First-principles data

Formula & Symmetry & System & Method & Remark & Result \\
\hline
(11$\bar{2}$0) hexagonal RuIr surface & P$\bar{6}$m2, #187 & 6.8 Å thick film & GAM & - & workfunction 4.46 eV \\
Ba2ScZrO6 & Fm-3m & Ti substituting for Zr, 1 in 4 & r2SCAN+rVV10 & - & near-E$_{F}$ spin polarization -53.73 %; net spin magnetic moment per cell 3.942 μ_B; max. atomic spin moment m$_{s}$ 0.240 μ_B \\
trigonal Zr$_{3}$NiAuCuAl$_{3}$ & P3, #143 & - & r2SCAN & - & density of states within about 0.4 eV of the Fermi energy 0.460 states/eV per atom \\
(1 0 0) triclinic Li$_{2}$TlMnBr$_{6}$ surface & P$\bar{1}$, #2 & 15.6 Å thick film & PBEsol+DMFT & - & largest lasting magnetic moment of any d shell in the paramagnetic regime 4.195 μ_B; highest instantaneous on-site magnetic moment of the d electrons 4.282 μ_B \\
orthorhombic KTaO$_{3}$ & Cmmm, #65 & neutral Ta vacancy, 40 atoms per supercell & HSE06 & - & computed E$_{gap}$ (HOMO-LUMO) 2.895 eV; net spin magnetic moment per cell 1 μ_B; max. atomic spin moment m$_{s}$ 0.374 μ_B \\
tetragonal Ti$_{2}$Pt$_{9}$In & P4/mmm, #123 & - & OFR2 & - & density of states within about 0.4 eV of the Fermi energy 0.414 states/eV per atom \\
cubic Ta$_{2}$NbRu & Fm$\bar{3}$m, #225 & neutral Ta vacancy, 32-atom supercell, elemental reference states & r2SCAN+SOC & - & E$_{f}$ 3.99 eV \\
orthorhombic Sr$_{2}$SnO$_{4}$ & Cmce, #64 & - & LDA & doubtful: it includes the strain energy of another functional's geometry & heat of formation -2.90 eV/atom \\
GaAl4P2Sb2As & C2 & - & MACE-MPA-0 (machine-learned potential) & - & E$_{mix}$ (ref. GaAl$_{4}$P$_{2}$As$_{3}$ and GaAl$_{4}$P$_{2}$Sb$_{3}$, both Imm2) 13.81 meV/atom \\
hexagonal La$_{5}$Sn$_{3}$Br & P6$_{3}$/mcm, #193 & neutral Sn on the Br site, 36-atom supercell, elemental reference states & r2SCAN+rVV10 & - & E$_{f}$ 3.20 eV \\
Cd8S3Se3Te2 & Pm & - & r2SCAN+D4 & - & computed largest energy gap near the Fermi level 0.896 eV; computed E$_{gap}$ (HOMO-LUMO) 0.896 eV \\
HgO & P3221 & Co substituting for Hg, 8.33% Co & PBEsol+DMFT & - & largest lasting magnetic moment of any d shell in the paramagnetic regime 2.841 μ_B; highest instantaneous on-site magnetic moment of the d electrons 2.873 μ_B \\
CoIrAl2O8 & Immm & - & PBEsol & - & net magnetization 0.03 μ_B/atom \\
orthorhombic Sr$_{2}$IrGe & Amm2, #38 & - & r2SCAN & - & heat of formation -0.55 eV/atom \\
(10$\bar{1}$0) trigonal PtPd$_{3}$Te$_{8}$ surface & P$\bar{3}$m1, #164 & 7.0 Å thick film & PET-OMat-S (machine-learned potential) & - & surface formation energy 0.29 J/m^2 \\
rhombohedral GaAl$_{5}$N$_{5}$P & R3, #146 & C-on-N substitution (site 2 of 3), substituted fraction x = 1/10 & mBJ & - & net spin magnetic moment per cell 1 μ_B; max. atomic spin moment m$_{s}$ 0.266 μ_B \\
tetragonal Ca$_{2}$MnPd$_{9}$ & P4/mmm, #123 & neutral Pd vacancy (site 1 of 4), 24 atoms per supercell & SOGGA11 & - & density of states within about 0.4 eV of the Fermi energy 0.821 states/eV per atom; near-E$_{F}$ spin polarization 4.16 %; net spin magnetic moment per cell 8.926 μ_B; max. atomic spin moment m$_{s}$ 3.836 μ_B \\
cubic Ba$_{2}$ZrTiO$_{6}$ & Fm$\bar{3}$m, #225 & Ga-on-Ti substitution, substituted fraction x = 1/4 & WC & doubtful & net spin magnetic moment per cell 0.003 μ_B; max. atomic spin moment m$_{s}$ 0.000 μ_B \\
YPtGa4 & P21/m & neutral Ga vacancy (6-fold site), 24-atom cell & r2SCAN+SOC & - & density of states within about 0.4 eV of the Fermi energy 0.290 states/eV per atom \\
cubic Fe$_{11}$Si$_{5}$ & Pm$\bar{3}$m, #221 & Ru-on-Si substitution (site 3 of 3), substituted fraction x = 1/10 & PBEsol & - & substitution energy 2.58 eV \\
monoclinic In$_{5}$Ga$_{2}$As$_{3}$Sb$_{4}$ & Cm, #8 & Zn-on-Ga substitution (next to 1 As and 3 Sb), substituted fraction x = 1/6 & HSE06 & doubtful: it includes the strain energy of another functional's geometry & substitution energy 0.63 eV \\
Na2MgSnSe4 & I-4 & (100) surface, 13.8 Å film & mTASK & - & computed minimum direct energy gap 2.841 eV \\
orthorhombic Rb$_{2}$RhCo$_{2}$S$_{4}$ & Fmmm, #69 & - & PET-OMat-S (machine-learned potential) & - & heat of formation -0.69 eV/atom \\
(1 0 0) tetragonal LuCu$_{2}$Si$_{2}$ surface & I4/mmm, #139 & 3.9 Å thick film & HSE06 & - & density of states within about 0.2 eV of the Fermi energy 0.191 states/eV per atom \\